compound & case & method & remark & result \\
\hline
gas-phase dissociation ZrCl2(OtBu) → ZrCl(OtBu) + Cl & - & PBE0-D3(BJ)//ωB97X-D3(BJ) & not checked against measurements; a ground state's spin is unsure & bond dissociation energy D_0 5.34 eV \\
short-circuited WN(0001)/ZrO2(001)/WN(0001) capacitor with a polar Pca2_1 film and W-terminated electrodes & t_FE = 8 cation layers, WN (NiAs type) strained to the FE, abrupt interfaces, single domain, P referenced to Fm-3m fluorite & r²SCAN+rVV10 & not checked against measurements & avg. out-of-plane polar cation–anion offset (bulk) 0.29 Å \\